DFT results

r2SCAN with half a core hole gives an O atom (of a hydroxyl; neighbours Ga at 1.89 Å (which has 4 O), Zn at 2.02 Å (4 O), Zn at 2.20 Å (5 O); H at 1.007 Å; 1.01 Å from the defect) at interstitial H (charge +1; as a hydroxyl; nearest metals Ga at 2.4 Å, Zn at 2.5 Å, Zn at 2.5 Å, Ga at 2.6 Å and Ga at 2.8 Å) in a-GaZnO (Ga:Zn = 5:1) (remark: such values missed their lab check; a learned potential made the glass) a shift of the onset of the O K-edge absorption (relative to the same atom without the defect) of 2.07 eV and a shift of the centroid of the O K-edge absorption (relative to the same atom without the defect) of 1.34 eV.
r2SCAN with a full core hole predicts that an O atom (neighbours In at 2.08 Å (which has 5 O), Zn at 2.11 Å (4 O), In at 2.20 Å (5 O), In at 2.36 Å (6 O); 2.85 Å from the defect) at an O vacancy (charge 0; the missing O was bonded to 2 In and 1 Zn; nearest metals Zn at 1.7 Å, In at 2.1 Å, In at 2.5 Å, Zn at 2.7 Å and In at 3.0 Å) in a-InZnO (In:Zn = 5:1) (remark: such values missed their lab check; a learned potential made the glass; it may ionize in a larger cell) has a shift of the onset of the O K-edge absorption (relative to the same atom without the defect) of -0.30 eV and a shift of the centroid of the O K-edge absorption (relative to the same atom without the defect) of -0.05 eV.
LAK with a full core hole on r2SCAN geometries predicts that an O atom (neighbours Zn at 1.90 Å (which has 3 O), Zn at 1.95 Å (4 O), Zn at 1.98 Å (4 O), Zn at 2.09 Å (4 O); 2.61 Å from the defect) at an O vacancy (charge +2; the missing O was bonded to 2 In and 2 Zn; nearest metals Zn at 2.1 Å, In at 2.2 Å, In at 2.6 Å, Zn at 2.8 Å and Zn at 3.1 Å) in amorphous 5:1:6 indium-gallium-zinc oxide (remark: such values missed their lab check; a learned potential made the glass) has a shift of the onset of the O K-edge absorption (relative to the same atom without the defect) of -0.08 eV and a shift of the centroid of the O K-edge absorption (relative to the same atom without the defect) of -0.10 eV.
r2SCAN with a full core hole gives an O atom (neighbours Zn at 1.87 Å (which has 3 O), Zn at 1.98 Å (4 O), Zn at 2.04 Å (4 O), Zn at 2.07 Å (5 O); 2.93 Å from the defect) at an O vacancy (charge +2; the missing O was bonded to 2 Ga and 1 Zn; nearest metals Ga at 1.4 Å, Zn at 2.2 Å, Ga at 2.5 Å, Zn at 2.7 Å and Zn at 2.8 Å) in amorphous 2:1:3 indium-gallium-zinc oxide (remark: such values missed their lab check; a learned potential made the glass; includes a lasting rearrangement of the glass) a shift of the onset of the O K-edge absorption (relative to the same atom without the defect) of 0.21 eV and a shift of the centroid of the O K-edge absorption (relative to the same atom without the defect) of -0.40 eV.
LAK with a full core hole on r2SCAN geometries gives an O atom (neighbours Zn at 1.88 Å (which has 4 O), In at 2.09 Å (5 O), In at 2.13 Å (6 O); 3.49 Å from the defect) at an O vacancy (charge +2; the missing O was bonded to 3 In; nearest metals In at 2.1 Å, In at 2.5 Å, In at 2.8 Å, Zn at 3.0 Å and Zn at 3.3 Å) in amorphous In-Zn oxide (In:Zn = 2:1) (remark: such values missed their lab check; a learned potential made the glass; includes a lasting rearrangement of the glass) a shift of the onset of the O K-edge absorption (relative to the same atom without the defect) of -0.42 eV and a shift of the centroid of the O K-edge absorption (relative to the same atom without the defect) of -0.19 eV.
r2SCAN with a full core hole predicts that an O atom (neighbours In at 1.99 Å (which has 4 O), In at 2.02 Å (5 O), Ga at 2.05 Å (5 O); 2.85 Å from the defect) at an O vacancy (charge +2; the missing O was bonded to 1 In and 2 Ga; nearest metals Ga at 2.4 Å, In at 2.5 Å, Ga at 2.5 Å, In at 3.1 Å and Ga at 3.6 Å) in a-InGaO (In:Ga = 1:2) (remark: such values missed their lab check; a learned potential made the glass; includes a lasting rearrangement of the glass) has a shift of the onset of the O K-edge absorption (relative to the same atom without the defect) of -1.62 eV and a shift of the centroid of the O K-edge absorption (relative to the same atom without the defect) of 0.67 eV.
r2SCAN with half a core hole predicts that an O atom (neighbours Zn at 1.90 Å (which has 4 O), Zn at 1.97 Å (4 O), Zn at 2.01 Å (4 O), In at 2.07 Å (5 O); 2.3 Å from the defect) at an O vacancy (charge +2; the missing O was bonded to 2 In and 2 Zn; nearest metals In at 2.2 Å, Zn at 2.3 Å, Zn at 2.5 Å, In at 2.7 Å and Zn at 2.9 Å) in a-InZnO (In:Zn = 1:1) (remark: such values missed their lab check; a learned potential made the glass; includes a lasting rearrangement of the glass) has a shift of the onset of the O K-edge absorption (relative to the same atom without the defect) of 0.54 eV and a shift of the centroid of the O K-edge absorption (relative to the same atom without the defect) of -0.05 eV.
r2SCAN with a full core hole gives an O atom (of a hydroxyl; neighbours In at 2.16 Å (which has 6 O), In at 2.23 Å (5 O), In at 2.51 Å (6 O); H at 0.988 Å; 0.99 Å from the defect) at interstitial H (charge +1; as a hydroxyl; nearest metals Ga at 2.6 Å, In at 2.6 Å, In at 2.8 Å, In at 3.0 Å and In at 3.3 Å) in amorphous In-Ga-Zn oxide (In:Ga:Zn = 4:1:1) (remark: such values missed their lab check; a learned potential made the glass; the structure isn't a minimum in HSE06; includes a lasting rearrangement of the glass) a shift of the onset of the O K-edge absorption (relative to the same atom without the defect) of 1.05 eV and a shift of the centroid of the O K-edge absorption (relative to the same atom without the defect) of 0.88 eV.
LAK with a full core hole on r2SCAN geometries predicts that an O atom (neighbours Ga at 1.91 Å (which has 4 O), Ga at 1.97 Å (5 O), In at 2.23 Å (5 O), In at 2.26 Å (5 O); 2.9 Å from the defect) at an O vacancy (charge +2; the missing O was bonded to 2 In and 1 Ga; nearest metals Ga at 1.8 Å, In at 2.5 Å, In at 2.6 Å, In at 2.9 Å and In at 3.4 Å) in a-InGaO (In:Ga = 2:1) (remark: such values missed their lab check; a learned potential made the glass; includes a lasting rearrangement of the glass) has a shift of the onset of the O K-edge absorption (relative to the same atom without the defect) of -0.26 eV and a shift of the centroid of the O K-edge absorption (relative to the same atom without the defect) of 0.18 eV.
r2SCAN with a full core hole predicts that an O atom (of a hydroxyl; neighbours Ga at 1.87 Å (which has 4 O), In at 2.16 Å (5 O); H at 1.006 Å; 1.01 Å from the defect) at interstitial H (charge +1; as a hydroxyl; nearest metals Ga at 2.5 Å, Zn at 2.6 Å, Ga at 2.7 Å, In at 2.7 Å and In at 2.8 Å) in amorphous 1:1:2 indium-gallium-zinc oxide (remark: such values missed their lab check; a learned potential made the glass; includes a lasting rearrangement of the glass) has a shift of the onset of the O K-edge absorption (relative to the same atom without the defect) of 1.49 eV and a shift of the centroid of the O K-edge absorption (relative to the same atom without the defect) of 1.20 eV.
r2SCAN with half a core hole gives an O atom (neighbours Ga at 1.90 Å (which has 4 O), Zn at 2.02 Å (4 O), In at 2.10 Å (5 O), Zn at 2.41 Å (5 O); 2.47 Å from the defect) at an O vacancy (charge 0; the missing O was bonded to 1 In, 1 Ga and 2 Zn; nearest metals Zn at 1.6 Å, Zn at 1.7 Å, In at 2.2 Å, Ga at 2.4 Å and Zn at 2.8 Å) in amorphous 1:3:6 indium-gallium-zinc oxide (remark: such values missed their lab check; a learned potential made the glass) a shift of the onset of the O K-edge absorption (relative to the same atom without the defect) of -0.32 eV and a shift of the centroid of the O K-edge absorption (relative to the same atom without the defect) of -0.28 eV.
LAK with a full core hole on r2SCAN geometries predicts that an O atom (of a hydroxyl; neighbours Zn at 2.03 Å (which has 4 O), In at 2.23 Å (5 O), In at 2.24 Å (6 O); H at 0.969 Å; 0.97 Å from the defect) at interstitial H (charge +1; as a hydroxyl; nearest metals Zn at 2.3 Å, In at 2.4 Å, In at 2.6 Å, In at 2.7 Å and In at 3.5 Å) in amorphous In-Ga-Zn oxide (In:Ga:Zn = 3:2:1) (remark: such values missed their lab check; a learned potential made the glass) has a shift of the onset of the O K-edge absorption (relative to the same atom without the defect) of 2.27 eV and a shift of the centroid of the O K-edge absorption (relative to the same atom without the defect) of 0.84 eV.
r2SCAN with half a core hole gives an O atom (neighbours Ga at 1.82 Å (which has 4 O), Ga at 1.83 Å (4 O), Ga at 2.18 Å (5 O); 2.43 Å from the defect) at an O vacancy (charge +2; the missing O was bonded to 3 Ga; nearest metals Ga at 1.9 Å, Ga at 2.1 Å, Ga at 2.4 Å, Ga at 3.5 Å and Ga at 3.5 Å) in amorphous Ga2O3 (remark: such values missed their lab check; a learned potential made the glass) a shift of the onset of the O K-edge absorption (relative to the same atom without the defect) of -0.29 eV and a shift of the centroid of the O K-edge absorption (relative to the same atom without the defect) of -0.30 eV.
r2SCAN with half a core hole predicts that an O atom (neighbours Ga at 1.90 Å (which has 4 O), Ga at 1.93 Å (4 O), Ga at 1.97 Å (4 O); 1.5 Å from the defect) at an O vacancy (charge +2; the missing O was bonded to 3 Ga; nearest metals Ga at 1.4 Å, Ga at 2.2 Å, Ga at 2.4 Å, Ga at 3.4 Å and Ga at 3.5 Å) in a-InGaO (In:Ga = 1:5) (remark: such values missed their lab check; a learned potential made the glass; the structure isn't a minimum in HSE06; includes a lasting rearrangement of the glass) has a shift of the onset of the O K-edge absorption (relative to the same atom without the defect) of 0.87 eV and a shift of the centroid of the O K-edge absorption (relative to the same atom without the defect) of -0.07 eV.
r2SCAN with a full core hole gives an O atom (neighbours Ga at 1.87 Å (which has 5 O), Zn at 1.93 Å (4 O), Zn at 2.00 Å (3 O); 3.2 Å from the defect) at an O vacancy (charge 0; the missing O was bonded to 1 Ga and 3 Zn; nearest metals Zn at 1.6 Å, Zn at 1.6 Å, Zn at 1.9 Å, Ga at 2.2 Å and Ga at 3.2 Å) in a-GaZnO (Ga:Zn = 1:1) (remark: such values missed their lab check; a learned potential made the glass) a shift of the onset of the O K-edge absorption (relative to the same atom without the defect) of -0.45 eV and a shift of the centroid of the O K-edge absorption (relative to the same atom without the defect) of 0.14 eV.
LAK with a full core hole on r2SCAN geometries predicts that an O atom (neighbours Ga at 1.88 Å (which has 4 O), Ga at 2.03 Å (5 O), In at 2.12 Å (5 O); 2.09 Å from the defect) at an O vacancy (charge +2; the missing O was bonded to 1 In, 1 Ga and 2 Zn; nearest metals Ga at 1.9 Å, In at 2.1 Å, Zn at 2.5 Å, Zn at 2.5 Å and In at 3.7 Å) in non-crystalline InGaZnO4 formed by cooling at 3 kelvin per picosecond (remark: such values missed their lab check; a learned potential made the glass) has a shift of the onset of the O K-edge absorption (relative to the same atom without the defect) of -0.27 eV and a shift of the centroid of the O K-edge absorption (relative to the same atom without the defect) of 0.01 eV.
r2SCAN with half a core hole gives an O atom (neighbours Ga at 1.85 Å (which has 4 O), Ga at 1.87 Å (4 O), Ga at 1.91 Å (5 O); 2.41 Å from the defect) at an O vacancy (charge +2; the missing O was bonded to 1 In and 3 Ga; nearest metals Ga at 2.1 Å, Ga at 2.2 Å, Ga at 2.3 Å, In at 2.5 Å and Ga at 3.1 Å) in amorphous 1:4:1 indium-gallium-zinc oxide (remark: such values missed their lab check; a learned potential made the glass; includes a lasting rearrangement of the glass) a shift of the onset of the O K-edge absorption (relative to the same atom without the defect) of 0.20 eV and a shift of the centroid of the O K-edge absorption (relative to the same atom without the defect) of -0.08 eV.
LAK with a full core hole on r2SCAN geometries predicts that an O atom (neighbours In at 2.07 Å (which has 5 O), In at 2.18 Å (6 O), In at 2.18 Å (6 O); 1.93 Å from the defect) at an O vacancy (charge +2; the missing O was bonded to 4 In; nearest metals In at 2.1 Å, In at 2.2 Å, In at 2.5 Å, In at 2.7 Å and In at 3.0 Å) in amorphous 10:1:1 indium-gallium-zinc oxide (remark: such values missed their lab check; a learned potential made the glass; includes a lasting rearrangement of the glass) has a shift of the onset of the O K-edge absorption (relative to the same atom without the defect) of -0.34 eV and a shift of the centroid of the O K-edge absorption (relative to the same atom without the defect) of 0.00 eV.
r2SCAN with a full core hole predicts that the O atom (of those within 4 Å) whose 1s level changes most at an O vacancy (charge 0) in amorphous 2:1:1 indium-gallium-zinc oxide (remark: such values missed their lab check; a learned potential made the glass; some sites may ionize in a larger cell; some sites include a lasting rearrangement of the glass) has a shift of the onset of the O K-edge absorption (relative to the same atom without the defect, mean over the 3 sites where it's bonded to 3 In and 1 Zn) of -0.04 eV, a shift of the onset of the O K-edge absorption (relative to the same atom without the defect, mean over the 3 sites where it's bonded to 4 In) of -0.16 eV, a shift of the onset of the O K-edge absorption (relative to the same atom without the defect, mean over the 3 sites where it's bonded to 1 In, 1 Ga and 2 Zn) of -0.21 eV, a shift of the centroid of the O K-edge absorption (relative to the same atom without the defect, mean over 33 sites) of -0.03 eV, a shift of the centroid of the O K-edge absorption (relative to the same atom without the defect, lowest of 33 sites) of -0.53 eV and a shift of the centroid of the O K-edge absorption (relative to the same atom without the defect, highest of 33 sites) of 0.53 eV.
LAK with a full core hole on r2SCAN geometries gives an O atom (neighbours In at 2.07 Å (which has 5 O), In at 2.12 Å (6 O), In at 2.15 Å (6 O); 2.21 Å from the defect) at an O vacancy (charge +2; the missing O was bonded to 3 In; nearest metals In at 2.0 Å, In at 2.1 Å, In at 2.2 Å, In at 3.4 Å and In at 3.6 Å) in amorphous In2O3 (remark: such values missed their lab check; a learned potential made the glass) a shift of the onset of the O K-edge absorption (relative to the same atom without the defect) of -0.15 eV and a shift of the centroid of the O K-edge absorption (relative to the same atom without the defect) of -0.21 eV.
r2SCAN with a full core hole gives a hydroxyl's O at interstitial H (charge +1) in amorphous 2:1:2 indium-gallium-zinc oxide (remark: such values missed their lab check; a learned potential made the glass; some sites aren't minima in HSE06; some sites include a lasting rearrangement of the glass) a shift of the onset of the O K-edge absorption (relative to the same atom without the defect, mean over the 6 sites where it's bonded to 2 In and 1 Zn) of 1.90 eV, a shift of the onset of the O K-edge absorption (relative to the same atom without the defect, mean over the 4 sites where it's bonded to 1 In and 1 Zn) of 1.56 eV, a shift of the onset of the O K-edge absorption (relative to the same atom without the defect, mean over the 4 sites where it's bonded to 1 In and 2 Zn) of 2.02 eV, a shift of the centroid of the O K-edge absorption (relative to the same atom without the defect, mean over 28 sites) of 1.00 eV, a shift of the centroid of the O K-edge absorption (relative to the same atom without the defect, lowest of 28 sites) of 0.58 eV and a shift of the centroid of the O K-edge absorption (relative to the same atom without the defect, highest of 28 sites) of 1.50 eV.
r2SCAN with half a core hole gives an O atom (neighbours Zn at 1.84 Å (which has 3 O), Zn at 1.96 Å (4 O), Zn at 1.99 Å (3 O), Zn at 2.03 Å (4 O); 1.88 Å from the defect) at an O vacancy (charge 0; the missing O was bonded to 1 In and 4 Zn; nearest metals Zn at 1.7 Å, Zn at 1.7 Å, In at 2.3 Å, Zn at 2.3 Å and Zn at 2.4 Å) in amorphous In-Zn oxide (In:Zn = 1:5) (remark: such values missed their lab check; a learned potential made the glass; it may ionize in a larger cell) a shift of the onset of the O K-edge absorption (relative to the same atom without the defect) of -0.25 eV and a shift of the centroid of the O K-edge absorption (relative to the same atom without the defect) of 0.26 eV.
r2SCAN with half a core hole predicts that an O atom (neighbours Zn at 1.96 Å (which has 4 O), Zn at 1.99 Å (3 O), Zn at 2.06 Å (4 O), Zn at 2.10 Å (5 O); 2.49 Å from the defect) at an O vacancy (charge 0; the missing O was bonded to 1 Ga and 2 Zn; nearest metals Zn at 1.6 Å, Zn at 1.6 Å, Ga at 1.6 Å, Zn at 3.2 Å and Zn at 3.4 Å) in a-GaZnO (Ga:Zn = 1:5) (remark: such values missed their lab check; a learned potential made the glass) has a shift of the onset of the O K-edge absorption (relative to the same atom without the defect) of -0.52 eV and a shift of the centroid of the O K-edge absorption (relative to the same atom without the defect) of -0.26 eV.
r2SCAN with a full core hole predicts that an O atom (neighbours Ga at 1.92 Å (which has 4 O), Ga at 1.97 Å (4 O), In at 2.18 Å (5 O); 2.51 Å from the defect) at an O vacancy (charge +2; the missing O was bonded to 1 In and 2 Ga; nearest metals Ga at 2.3 Å, In at 2.3 Å, Ga at 2.8 Å, Ga at 3.2 Å and Ga at 3.2 Å) in amorphous 1:3:2 indium-gallium-zinc oxide (remark: such values missed their lab check; a learned potential made the glass) has a shift of the onset of the O K-edge absorption (relative to the same atom without the defect) of -0.47 eV and a shift of the centroid of the O K-edge absorption (relative to the same atom without the defect) of -0.11 eV.